[rev-vdW-DF2] Sn_5 cluster on H-terminated 4H-SiC(0001) (one H per top-layer Si atom), putative global minimum, unreacted with the surface (remark: the same calculation in r2SCAN+rVV10 missed its lab check; the program warned about an electronic state): binding energy per atom against free atoms (positive if bound) = 2.57 eV
[rev-vdW-DF2] tin cluster (n = 5) on a monolayer MoSe2 support, putative global minimum, unreacted with the surface (remark: the same calculation in r2SCAN+rVV10 missed its lab check; the program warned about an electronic state): binding energy per atom against free atoms (positive if bound) = 2.65 eV
[r²SCAN+rVV10] Pd_2 on clean InP(110), best structure found, including reacted configurations (remark: this method missed its lab check; an atom lies within the surface; it reacts with the surface, and a lower structure may well be missing): binding energy per atom against free atoms (positive if bound) = 4.01 eV
[DFT (PBEsol)] adsorbed Nb cluster of size n = 2 on Cu(100), putative global minimum, unreacted with the surface (remark: the same calculation in r2SCAN+rVV10 missed its lab check; the program warned about an electronic state): binding energy per atom against free atoms (positive if bound) = 5.76 eV